Calculations on Mn2CoMg (F-43m) with DFT-HSE06 (remark: doubtful) yield a calculated Eg of 0.00 eV. With PBEsol+SOC, we obtain for Y2PdZnO6 (R-3) a calculated Eg of 1.67 eV.